## Pb3Cd3S2Se4 [P4mm, no. 99], +1.6% biaxial strain in the (110) plane
rev-vdW-DF2 results
volume per atom: 26.9 Å³/atom

## FeRhNi2 [Pmm2, no. 25]
optB86b-vdW results
density of states within about 0.2 eV of the Fermi energy: 0.959 states/eV per atom
spin polarization around the Fermi energy: -9.68 %
largest local magnetic moment (spin contribution): 2.921 μB

## HfTi3C3N [R3m], -1% biaxial strain in the (0001) plane
DFT (PBEsol) results
volume per atom: 10.2 Å³/atom

## ScInGa2O6 [P3m1], at 4 GPa
DFT (PBEsol) results
static dielectric constant: 19.4

## MgLa4P4O [P-43m, no. 215]
HSE03 results
theoretical energy gap: 0.48 eV

## KO4I [I41/a]
DFT (PBE) results
theoretical smallest direct gap: 2.244 eV

## Cd3Hg3S4Se2 [P3m1]
DFT (PBE) results
ΔHf: -0.39 eV atom⁻¹

## NaW3O9 [P6/mmm]
PET-OMat-S (machine-learned potential) results
softest optical mode frequency at q = 0 (negative if unstable): -376.8 1/cm